a-InGaZnO4 (cooling rate 3 K/ps), O atom (neighbours Zn at 1.97 Å (which has 4 O), Zn at 1.98 Å (4 O), In at 2.22 Å (6 O), In at 2.35 Å (5 O); 2.48 Å from the defect) at an O vacancy holding one H (charge +1; as H on metal; the missing O was bonded to 2 In and 1 Zn; nearest metals Zn at 2.1 Å, In at 2.1 Å, In at 2.1 Å, Ga at 3.0 Å and Zn at 3.5 Å) by HSE06 on r²SCAN geometries (remark: such values missed their lab check; a learned potential made the glass) -> ¹⁷O QCC (C_Q) -4.44 MHz, η (EFG) 0.69
amorphous In-Zn oxide (In:Zn = 1:1), O atom (bonded to 3 In and 1 Zn; to 3 In without the defect; 2.57 Å from the defect) at interstitial H (charge -1; as H on metal; nearest metals In at 1.8 Å, In at 2.0 Å, In at 2.9 Å, In at 2.9 Å and In at 3.0 Å) by LAK on r²SCAN geometries (remark: such values missed their lab check; a learned potential made the glass; usually not the lowest form at this charge) -> ¹⁷O QCC (C_Q) 2.02 MHz
amorphous In-Ga-Zn oxide (In:Ga:Zn = 2:1:2), O atom (bonded to 1 In and 2 Zn at 1.90 to 2.10 Å), defect-free, quenched sample 4 by HSE06 on r²SCAN geometries (remark: such values missed their lab check; a learned potential made the glass) -> ¹⁷O QCC (C_Q) 4.37 MHz
amorphous oxide with a metal composition of In:Ga:Zn = 1:2:1, O atom (bonded to 1 In and 2 Ga at 1.86 to 2.16 Å) (the lower in coupling of 2 such), undefected host, quenched structure no. 4 by HSE06 on r²SCAN geometries (remark: such values missed their lab check; a learned potential made the glass) -> ¹⁷O QCC (C_Q) 5.98 MHz
amorphous In-Ga-Zn oxide (In:Ga:Zn = 3:1:2), O atom (bonded to 2 In, 1 Ga and 1 Zn; 3.50 Å from the defect) at interstitial H (charge -1; as a hydroxyl; nearest metals Ga at 2.4 Å, In at 2.6 Å, Zn at 2.7 Å, In at 2.7 Å and In at 2.9 Å) by r²SCAN (remark: such values missed their lab check; a learned potential made the glass; metals trap two of the electrons, and in HSE06 such forms are almost never as stable as charge +1; includes a lasting rearrangement of the glass) -> ¹⁷O QCC (C_Q) -1.90 MHz, η (EFG) 0.81